Simulation summary

gaseous GeF2Br2 (name: dibromodifluorogermane) was studied in ωB97M-V//ωB97X-D3(BJ), where its Br 4p contribution to the orbital from which the electron is removed in vertical ionisation equals 99 % and its RMS radius of the orbital vacated by vertical ionization equals 2.2 Å.
gaseous SiH2Br2 (name: dibromosilane) was studied in ωB97M-V//ωB97X-D3(BJ), where its Br 4p contribution to the orbital from which the electron is removed in vertical ionisation equals 99 % and its RMS radius of the orbital vacated by vertical ionization equals 2.2 Å.
Within ωB97M-V//ωB97X-D3(BJ), gaseous CFBr (name: bromofluoromethylene) is found to have a Br 4p contribution to the orbital from which the electron is removed in vertical ionisation of 33 %, a C 2p contribution to the orbital from which the electron is removed in vertical ionisation of 31 %, a C 2s contribution to the orbital from which the electron is removed in vertical ionisation of 23 %, a F 2p contribution to the orbital from which the electron is removed in vertical ionisation of 9 % and an RMS radius of the orbital vacated by vertical ionization of 1.6 Å.
gaseous SbClBr2 (name: dibromochloroantimony) was studied in ωB97M-V//ωB97X-D3(BJ), where its Br 4p contribution to the orbital from which the electron is removed in vertical ionisation equals 50 %, its Sb 5p contribution to the orbital from which the electron is removed in vertical ionisation equals 20 %, its Sb 5s contribution to the orbital from which the electron is removed in vertical ionisation equals 15 %, its Cl 3p contribution to the orbital from which the electron is removed in vertical ionisation equals 13 % and its RMS radius of the orbital vacated by vertical ionization equals 2.3 Å.
Within ωB97M-V//ωB97X-D3(BJ), gaseous MnBr3 (name: manganese tribromide) (remark: spin-contaminated) is found to have a Br 4p contribution to the orbital from which the electron is removed in vertical ionisation of 97 % and an RMS radius of the orbital vacated by vertical ionization of 2.3 Å.
gaseous GeBr2I (name: dibromoiodogermyl radical) was studied in ωB97M-V//ωB97X-D3(BJ), where its Br 4p contribution to the orbital from which the electron is removed in vertical ionisation equals 31 %, its Ge 4p contribution to the orbital from which the electron is removed in vertical ionisation equals 24 %, its I 5p contribution to the orbital from which the electron is removed in vertical ionisation equals 23 %, its Ge 4s contribution to the orbital from which the electron is removed in vertical ionisation equals 20 % and its RMS radius of the orbital vacated by vertical ionization equals 2.3 Å.
Within ωB97M-V//ωB97X-D3(BJ), gaseous CCl2Br2 (name: dibromodichloromethane) is found to have a Br 4p contribution to the orbital from which the electron is removed in vertical ionisation of 94 %, a Cl 3p contribution to the orbital from which the electron is removed in vertical ionisation of 5 % and an RMS radius of the orbital vacated by vertical ionization of 2.1 Å.
gaseous TiCpBr3 (name: tribromo(cyclopentadienyl)titanium) was studied in ωB97M-V//ωB97X-D3(BJ), where its Br 4p contribution to the orbital from which the electron is removed in vertical ionisation equals 59 %, its C 2p contribution to the orbital from which the electron is removed in vertical ionisation equals 36 % and its RMS radius of the orbital vacated by vertical ionization equals 2.5 Å.
Within ωB97M-V//ωB97X-D3(BJ), gaseous InMe2Br (name: bromodimethylindium) is found to have a Br 4p contribution to the orbital from which the electron is removed in vertical ionisation of 60 %, a C 2p contribution to the orbital from which the electron is removed in vertical ionisation of 33 % and an RMS radius of the orbital vacated by vertical ionization of 2.2 Å.
gaseous SOBr2 (name: thionyl bromide) was studied in ωB97M-V//ωB97X-D3(BJ), where its Br 4p contribution to the orbital from which the electron is removed in vertical ionisation equals 44 %, its O 2p contribution to the orbital from which the electron is removed in vertical ionisation equals 31 %, its S 3p contribution to the orbital from which the electron is removed in vertical ionisation equals 14 %, its S 3s contribution to the orbital from which the electron is removed in vertical ionisation equals 8 % and its RMS radius of the orbital vacated by vertical ionization equals 2.0 Å.
gaseous BBr3 (name: boron tribromide) was studied in ωB97M-V//ωB97X-D3(BJ), where its Br 4p contribution to the orbital from which the electron is removed in vertical ionisation equals 100 % and its RMS radius of the orbital vacated by vertical ionization equals 2.3 Å.
Within ωB97M-V//ωB97X-D3(BJ), gaseous AlH2Br (name: bromodihydridoaluminium) is found to have a Br 4p contribution to the orbital from which the electron is removed in vertical ionisation of 71 %, a H 1s contribution to the orbital from which the electron is removed in vertical ionisation of 26 % and an RMS radius of the orbital vacated by vertical ionization of 1.9 Å.